- MoVS4 (P-6m2): rVV10 calculated E_g 0.00 eV
- orthorhombic TaWPd6 (Cmmm, orthorhombic): PET-OMat-S (machine-learned potential) formation energy -0.26 eV per atom
- rhombohedral Pt3Pd5 (R-3m, rhombohedral): optB88-vdW N(E) within ~0.2 eV of E_F 2.104 states/eV per atom
- cubic La3AlS (Pm-3m, cubic): MACE-MPA-0 (machine-learned potential) speed of sound (longitudinal, polycrystalline) 4.048 km s⁻¹, S-wave velocity of the polycrystalline material 2.090 km s⁻¹, Debye temperature from elastic constants 217.8 K
- Hf2InGa (P4/mmm): r2SCAN-L volume per atom 19.7 Å³/atom
- hexagonal NaAgLiSb (P63mc, hexagonal): vdW-DF3-opt1 (remark: without LO-TO splitting) highest optical phonon frequency at Γ 331 cm-1
- orthorhombic Pb3SnS4 (Amm2, orthorhombic): HSE06 calculated E_g 1.30 eV
- cubic ordered In0.25Al0.75P (P-43m, cubic): BLYP volume per atom 22.9 Å³/atom
- tetragonal Be2CuInTe4 (I-42m, tetragonal): PET-OMat-S (machine-learned potential) c44 37.39 GPa, VRH Poisson's ratio 0.262, speed of sound (longitudinal, polycrystalline) 3.971 km s⁻¹, S-wave velocity of the polycrystalline material 2.255 km s⁻¹, Debye temperature from elastic constants 249.6 K
- tetragonal ordered Sc0.5Al0.5N (P4/nmm, tetragonal): rSCAN calculated direct gap E_g,dir 0.644 eV
- ZrTiPt2Si2 (P-4m2), -2.4% biaxial strain in the (100) plane, other dimensions held: PBEsol E_strain 26.99 meV per atom, ⟨σ_∥⟩ (tension positive) -10.81 GPa
- trigonal Li2BaO2 (P-3m1, trigonal): PBEsol (remark: doubtful: two programs disagree under PBEsol) VRH Poisson's ratio 0.344, S-wave velocity of the polycrystalline material 2.326 km s⁻¹, Debye temperature from elastic constants 325.6 K
- rhombohedral CaY2Al9 (R-3m, rhombohedral): HSE06 calculated E_g 0.00 eV
- RbTlO2 (R3m), on the lattice of KTlO2: r2SCAN+rVV10 calculated E_g 1.51 eV
- TeP2O6F2 (P-3), +1% biaxial strain in the (0001) plane, other dimensions held: rVV10 (remark: without LO-TO splitting) highest optical phonon frequency at Γ 999 cm-1
- Pt3Cu2 (R-3m): HSEsol volume per atom 13.6 Å³/atom